Calculated properties

the (11-20) Al4InP3Sb2 surface [R3m] (4.1 Å thick film) was studied in HSE, where its surface energy per unit area equals 0.52 J/m².
Within PET-OMat-S (machine-learned potential), the (110) Al4Ru5Mn surface [P4/mmm] (6.3 Å thick film) is found to have a surface energy per unit area of 2.19 J/m².
The (110) surface of Ba2ZnSn [Fm-3m] (5.8 Å film) was studied in r²SCAN (remark: doubtful: it includes the strain energy of another functional's geometry), where its surface energy per unit area equals 0.47 J/m².
The (110) surface of TiNi4 [I4/m] (11.9 Å film) was studied in r2SCAN+rVV10, where its surface energy per unit area equals 3.01 J/m².
Within MACE-MPA-0 (machine-learned potential), the (100) surface of BaCo2Ga5 [Immm] (10.1 Å film) is found to have a surface energy per unit area of 0.91 J/m².
the (010) Pd7Fe2 surface [Fmmm] (11.3 Å thick film) was studied in GGA-PBEsol, where its surface energy per unit area equals 1.78 J/m².
the (110) In3Se4 surface [C2/m] (11.4 Å thick film) was studied in HISS (remark: doubtful: it includes the strain energy of another functional's geometry), where its surface energy per unit area equals 0.19 J/m².
Within r²SCAN, the (001) NbTaC2 surface [I41/amd] (11.1 Å thick film) is found to have a surface energy per unit area of 1.61 J/m².
Within r²SCAN, the (100) SnCrO4 surface [I-4m2] (7.6 Å thick film) is found to have a surface energy per unit area of 0.88 J/m².
Within mBEEF, the (001) surface of monoclinic CsSnCl3 [P21/c] (23.0 Å film) (remark: doubtful: it includes the strain energy of another functional's geometry) is found to have a surface energy per unit area of 0.05 J/m².
The (11-20) surface of CsSrBr3 [R3c] (4.2 Å film) was studied in SCAN+rVV10 (remark: doubtful: it includes the strain energy of another functional's geometry), where its surface energy per unit area equals 0.29 J/m².
the (11-20) Zn2CuBa surface [R-3m] (6.4 Å thick film) was studied in PET-OMAD-S (machine-learned potential), where its surface energy per unit area equals 0.72 J/m².